Computed values

Calculations on Fe substituting for Al in L12 Al₃Ta (1-in-24 replacement) with MACE-MPA-0 (machine-learned potential) yield a substitution energy E_sub of -1.01 eV. Calculations on Bi substituting for Te (site 3 of 3) in MoSeTe₃W (#156) (1-in-12 replacement) with GGA-PBE (remark: doubtful: it includes the strain energy of another functional's geometry) yield a substitution energy E_sub of 1.50 eV. With GGA-PBE, we obtain for Zn substituting for Al (site 4 of 5) in WMoAl10 (P312) (1 in 30) a substitution energy E_sub of 0.52 eV. Calculations on Si substituting for Al in AlGaMgO₄ (aluminum gallium magnesium oxide) (#160) (1-in-4 replacement) with PW91 (remark: doubtful: it includes the strain energy of another functional's geometry) yield a substitution energy E_sub of 3.38 eV. With revTPSS, we obtain for Pt substituting for Ag (site 2 of 2) in intermetallic Ag₃In (#65) (+0.5% biaxial strain in the (110) plane, 1/24 doping) (remark: doubtful: it includes the strain energy of another functional's geometry) a substitution energy E_sub of -0.48 eV. With MACE-MPA-0 (machine-learned potential), we obtain for Pb substituting for Al in CuZn₂AlSe₄ (copper zinc aluminum selenide) (#121) (1-in-4 replacement) a substitution energy E_sub of 2.12 eV. Calculations on In substituting for Ga (site 1 of 4) in Ga4AlAs5 (R3m) (1 in 12) with GGA-PBE (remark: doubtful) yield a substitution energy E_sub of 0.30 eV. With DFT-LDA, we obtain for Al substituting for Ge (next to 5 Si, 2 Ta and 3 W) in Ge₂Si₂TaW (#38) (1-in-12 replacement) (remark: doubtful: it includes the strain energy of another functional's geometry) a substitution energy E_sub of -0.08 eV. With GGA-PBEsol, we obtain for S substituting for Cl in fluorite-type SrCl2 (Fm-3m) (1 in 16) (remark: doubtful: it includes the strain energy of another functional's geometry) a substitution energy E_sub of 3.46 eV. Calculations on P substituting for S in O3-type CrNaS₂ (1-in-14 replacement) with GGA-PBEsol yield a substitution energy E_sub of 2.01 eV. With PBE+D3, we obtain for Pb substituting for In in CuPt-ordered AlInP₂ (1-in-7 replacement) (remark: doubtful: it includes the strain energy of another functional's geometry) a substitution energy E_sub of 1.65 eV. Calculations on Ga substituting for Si in HfO₄Si (#65) (1-in-4 replacement) with GGA-PBEsol yield a substitution energy E_sub of 3.30 eV. Calculations on As substituting for N (next to 1 Al and 3 Ga) in GaAlN₂ (gallium aluminum nitride) (#31) (1-in-16 replacement) with MACE-MPA-0+D3(BJ) (machine-learned potential) yield a substitution energy E_sub of 4.04 eV. With PET-OMAD-S (machine-learned potential), we obtain for Al substituting for Si (site 2 of 3) in Ge3Si3C2 (P3m1) (1 in 12) a substitution energy E_sub of -1.13 eV. With MACE-MPA-0 (machine-learned potential), we obtain for Ti substituting for Al in ScAl2Ga3As6 (P31m) (1 in 6) a substitution energy E_sub of 0.37 eV. With GGA-PBE, we obtain for Zn substituting for Li in LiRuGa2 (Fm-3m) (1 in 8) a substitution energy E_sub of 1.15 eV.